Calculated properties

Task: estimate the CCSD(T)//ωB97X-D3(BJ) result for the reaction RuCl3(NH2)(g) + e⁻ → RuCl3(g) + NH2⁺(g) + 2e⁻ (remark: not checked against measurements; some of this molecule's thresholds have a large triples correction).
Answer: thermodynamic energy threshold E_thr at 0 K 13.67 eV

Q: What does B2GP-PLYP-D3(BJ)//ωB97X-D3(BJ) give for the gas-phase dissociative ionization e⁻ + AsOCl → AsO⁺ + Cl + 2 e⁻ (remark: not checked against measurements)?
A: The thermodynamic energy threshold E_thr at 0 K is 11.63 eV.

Q: What does CCSD(T)//ωB97X-D3(BJ) give for the gas-phase electron-impact dissociative ionization Al(SH) + e⁻ → Al⁺ + SH + 2e⁻ (remark: not checked against measurements)?
A: The thermodynamic energy threshold E_thr at 0 K is 9.86 eV.

Q: What does CCSD(T)//ωB97X-D3(BJ) give for the gas-phase dissociative ionization e⁻ + GeCl(NH2)2 → GeCl(NH2) + NH2⁺ + 2 e⁻ (remark: not checked against measurements)?
A: The thermodynamic energy threshold E_thr at 0 K is 12.55 eV.

Task: estimate the r2SCAN-D4//ωB97X-D3(BJ) result for the gas-phase ion-pair formation e⁻ + Rh(acac)(C2H4)2 → Rh(acac)(C2H4)⁻ + C2H4⁺ + e⁻ (acac: acetylacetonato) (remark: not checked against measurements).
Answer: thermodynamic energy threshold E_thr at 0 K 11.09 eV

Q: What does CCSD(T)//ωB97X-D3(BJ) give for the gas-phase dissociative ionization e⁻ + ZrCl2(OMe) → ZrCl(OMe)⁺ + Cl + 2 e⁻ (remark: not checked against measurements)?
A: The thermodynamic energy threshold E_thr at 0 K is 11.86 eV.

Q: What does B2GP-PLYP-D3(BJ)//ωB97X-D3(BJ) give for the gas-phase ion-pair formation e⁻ + InMe(OAc) → In(OAc)⁺ + CH3⁻ + e⁻ (remark: not checked against measurements)?
A: The thermodynamic energy threshold E_thr at 0 K is 9.51 eV.

Task: estimate the B2GP-PLYP-D3(BJ)//ωB97X-D3(BJ) result for the gas-phase dissociative ionization e⁻ + Si(SiMe3)Cl2 → Si(SiMe3)Cl⁺ + Cl + 2 e⁻ (remark: not checked against measurements).
Answer: thermodynamic energy threshold E_thr at 0 K 11.03 eV

Q: What does CCSD(T)//ωB97X-D3(BJ) give for dissociative ionization of gaseous PtCl(CO)2 to PtCl(CO)⁺ + CO + 2e⁻ by electron impact (remark: not checked against measurements)?
A: The thermodynamic energy threshold E_thr at 0 K is 10.72 eV.

Task: estimate the ωB97M-V//ωB97X-D3(BJ) result for the neutral Cl loss channel in DEA to gaseous SiCl(NH3) leaving Si(NH3)⁻ as a loosely bound complex (remark: not checked against measurements).
Answer: thermodynamic energy threshold E_thr at 0 K 3.83 eV

Task: estimate the ωB97M-V//ωB97X-D3(BJ) result for the dissociative attachment process e + SbClBr2 → Cl + SbBr2⁻ in the gas phase (remark: not checked against measurements; a ground state's spin is unsure).
Answer: thermodynamic energy threshold E_thr at 0 K 1.31 eV

Task: estimate the r2SCAN-D4//ωB97X-D3(BJ) result for the gas-phase ion-pair formation e⁻ + HNiPr2 → NHiPr⁺ (rearranged) + iPr⁻ + e⁻ (parent molecule: diisopropylamine) (remark: not checked against measurements).
Answer: thermodynamic energy threshold E_thr at 0 K 8.33 eV

Task: estimate the CCSD(T)//ωB97X-D3(BJ) result for the formation of the N2⁺/Ru(CO)⁻ ion pair in electron collisions with free Ru(CO)(N2) molecules (remark: not checked against measurements; spin-contaminated).
Answer: thermodynamic energy threshold E_thr at 0 K 15.01 eV

Task: estimate the ωB97M-V//ωB97X-D3(BJ) result for Cl⁺ fragment ion production via e⁻ + WCl5 → WCl4 + Cl⁺ + 2e⁻ in the gas phase (remark: not checked against measurements).
Answer: thermodynamic energy threshold E_thr at 0 K 15.63 eV

Q: What does ωB97M-V//ωB97X-D3(BJ) give for the gas-phase DEA channel InF(NH2)2 + e⁻ → InF(NH2)⁻ + NH2 (remark: not checked against measurements)?
A: The thermodynamic energy threshold E_thr at 0 K is 0.60 eV.

Task: estimate the ωB97M-V//ωB97X-D3(BJ) result for the gas-phase ion-pair formation e⁻ + Hf(OMe)3(SMe) → Hf(OMe)3⁺ + SMe⁻ + e⁻ (remark: not checked against measurements).
Answer: thermodynamic energy threshold E_thr at 0 K 8.03 eV

Task: estimate the r2SCAN-D4//ωB97X-D3(BJ) result for the gas-phase dissociative ionization e⁻ + HfCl3I → HfCl3⁺ + I + 2 e⁻ (remark: not checked against measurements).
Answer: thermodynamic energy threshold E_thr at 0 K 11.48 eV

Task: estimate the B2GP-PLYP-D3(BJ)//ωB97X-D3(BJ) result for the gas-phase dissociative electron attachment e⁻ + SiH2(OMe) → SiH2⁻ + OCH3 (remark: not checked against measurements).
Answer: thermodynamic energy threshold E_thr at 0 K 2.78 eV

Task: estimate the PBE0-D3(BJ)//ωB97X-D3(BJ) result for electron-impact ion-pair formation from gas-phase ZnHF giving ZnH⁺ and F⁻ (remark: not checked against measurements).
Answer: thermodynamic energy threshold E_thr at 0 K 10.01 eV

Q: What does CCSD(T)//ωB97X-D3(BJ) give for the reaction SiF(NH2)(g) + e⁻ → SiF(g) + NH2⁺(g) + 2e⁻ (remark: not checked against measurements)?
A: The thermodynamic energy threshold E_thr at 0 K is 15.75 eV.

Task: estimate the ωB97M-V//ωB97X-D3(BJ) result for the gas-phase dissociative ionization e⁻ + TiCl2(OH)2 → TiCl(OH)2⁺ + Cl + 2 e⁻ (remark: not checked against measurements).
Answer: thermodynamic energy threshold E_thr at 0 K 11.96 eV

Task: estimate the CCSD(T)//ωB97X-D3(BJ) result for the neutral Cl loss channel in DEA to gaseous BCl3(NH3) leaving BCl2(NH3)⁻ as a loosely bound complex (remark: not checked against measurements).
Answer: thermodynamic energy threshold E_thr at 0 K 4.38 eV

Q: What does r2SCAN-D4//ωB97X-D3(BJ) give for the gas-phase dissociative ionization e⁻ + BH2Ph → BH2⁺ + Ph + 2 e⁻ (remark: not checked against measurements)?
A: The thermodynamic energy threshold E_thr at 0 K is 13.36 eV.

Q: What does B2GP-PLYP-D3(BJ)//ωB97X-D3(BJ) give for F-atom loss on electron ionization of gaseous FCN (products: CN⁺ + F + 2 e⁻) (parent molecule: cyanogen fluoride) (remark: this method's mean absolute error is over its lab check's limit)?
A: The thermodynamic energy threshold E_thr at 0 K is 19.36 eV.

Task: estimate the r2SCAN-D4//ωB97X-D3(BJ) result for the gas-phase dissociative ionization e⁻ + InMe2(NH2) → InMe(NH2) + CH3⁺ + 2 e⁻ (remark: not checked against measurements).
Answer: thermodynamic energy threshold E_thr at 0 K 12.59 eV

Task: estimate the ωB97M-V//ωB97X-D3(BJ) result for the gas-phase dissociative ionization e⁻ + CuCl(NH2) → Cu(NH2) + Cl⁺ + 2 e⁻ (remark: not checked against measurements; the double hybrid and the other functionals disagree).
Answer: thermodynamic energy threshold E_thr at 0 K 16.48 eV

Task: estimate the PBE0-D3(BJ)//ωB97X-D3(BJ) result for the gas-phase dissociative ionization e⁻ + Ge(NMe2)3 → Ge(NMe2)2 + NMe2⁺ + 2 e⁻ (remark: not checked against measurements; a ground state's spin is unsure; the ion is taken intact, though it has a lower isomer).
Answer: thermodynamic energy threshold E_thr at 0 K 9.74 eV

Q: What does ωB97M-V//ωB97X-D3(BJ) give for the gas-phase dissociative electron attachment e⁻ + Mo(CO)2(CNMe) → Mo(CO)2 + CNMe⁻ (as loosely held pieces) (CNMe: methyl isocyanide) (remark: not checked against measurements; a ground state's spin is unsure)?
A: The thermodynamic energy threshold E_thr at 0 K is 2.53 eV.

Q: What does PBE0-D3(BJ)//ωB97X-D3(BJ) give for the gas-phase ion-pair formation e⁻ + Y(EtCp)3 → Y(EtCp)2⁺ (rearranged) + EtCp⁻ + e⁻ (remark: not checked against measurements)?
A: The thermodynamic energy threshold E_thr at 0 K is 6.54 eV.

Task: estimate the PBE0-D3(BJ)//ωB97X-D3(BJ) result for the gas-phase dissociative electron attachment e⁻ + C2H → C2 + H⁻ (parent molecule: ethynyl radical) (remark: not checked against measurements).
Answer: thermodynamic energy threshold E_thr at 0 K 4.36 eV

Task: estimate the PBE0-D3(BJ)//ωB97X-D3(BJ) result for the gas-phase dissociative ionization e⁻ + TiCl3(OSiH3) → TiCl2(OSiH3) + Cl⁺ + 2 e⁻ (remark: not checked against measurements).
Answer: thermodynamic energy threshold E_thr at 0 K 16.90 eV

Q: What does CCSD(T)//ωB97X-D3(BJ) give for electron-impact ion-pair formation from gas-phase WOF2 giving WOF⁺ and F⁻ (remark: not checked against measurements)?
A: The thermodynamic energy threshold E_thr at 0 K is 11.58 eV.